Computed values

amorphous SiO$_2$ surface with an OH density of 4.1 nm⁻², reaction O-H* + Ru(acac)2(CO)2 → O-Ru(acac)(CO)2* + Hacac (Ru(acac)2(CO)2 = bis(acetylacetonato)dicarbonylruthenium) at a full inhibitor layer of bis(dimethylamino)dimethylsilane (bound by SiMe2(NMe2)2 + H* → SiC4H12N* + C2H7N; 2.1 per nm²), 1.45 nm² supercell, gas pressure 10 Pa | transition-state theory on rev-vdW-DF2//r²SCAN+rVV10 (remark: not checked against measurements; a structure isn't fully relaxed; from a constrained structure, not a true saddle; one patch of a glass that a learned potential made; the slab has a lower form; the top may be a constrained point on the way into the layer; with estimated vibrations) | base-10 logarithm of the unimolecular rate constant from the adsorbed state in s⁻¹ at 250 °C: -13.8